Crystal & Symmetry & Case & Functional & Remark & Result & expt. \\
\hline
ordered Nb2.5Ta0.5Sn & P-4m2, No. 115 & - & DFT-HSE06 & - & electronic DOS in a window of about ±0.2 eV centered on the Fermi energy 0.860 states/eV per atom & - \\
ordered In0.5Al0.25Ga0.25Se & C2, No. 5 & - & DFT-PBEsol & doubtful: the cell and its end members may not have kept one structure & energy of mixing ΔE_mix (reference states: InGaSe2 and InAlSe2, both in space group C2/c) 1.574 meV per atom & - \\
BaCaIr2N2 & P-4m2 & - & DFT-PBEsol & - & ΔHf -0.63 eV per atom & - \\
ordered Sc0.4In0.4Al0.2N & R3m, No. 160 & at 8 gigapascals & DFT-PBEsol & - & softest optical mode frequency at q = 0 (negative if unstable) 90.87 cm⁻¹; direction-averaged optical dielectric constant 8.370; static refractive index n(0) averaged over directions 2.893; signed birefringence (nε − nω) -0.040 & - \\
CoZn2Al6 & P-62m, No. 189 & - & DFT-PBEsol & - & electronic DOS in a window of about ±0.2 eV centered on the Fermi energy 0.396 states/eV per atom & - \\
ordered Mg0.5Cd0.25Zn0.25Se & I-42m, No. 121 & - & DFT-PBEsol & - & ΔHf -0.91 eV per atom & - \\
Y2Rh2Cu & Immm, No. 71 & - & AM05 & - & electronic DOS in a window of about ±0.2 eV centered on the Fermi energy 0.556 states/eV per atom & - \\
Ta2WNbC2 & Pm, No. 6 & - & HISS & - & calculated band gap 0.00 eV & - \\
Sr2YAgTe4 & P2/m & - & optB88-vdW & - & orientationally averaged effective hole mass (harmonic average) 0.424 mₑ & - \\
manganese disulphide & P-3m1, No. 164 & - & rVV10 & - & electronic DOS in a window of about ±0.2 eV centered on the Fermi energy 0.341 states/eV per atom; mean Fermi speed 2.182 10⁵ m/s; DOS spin polarization near EF -45.39 %; maximum site-projected spin moment 2.822 μB & MnS2 (Pa-3): ordered moment 5 μB (for Mn, 4.2 K) \\
TaRuCo & P63/mmc, No. 194 & at 3 gigapascals & PET-OMat-S (machine-learned potential) & without LO-TO splitting & maximum zone-center phonon frequency (no LO-TO splitting) 251 cm⁻¹ & - \\
SnGeSi & C2/m & -0.8% biaxial strain in the (100) plane & rSCAN & - & calculated band gap 0.16 eV & - \\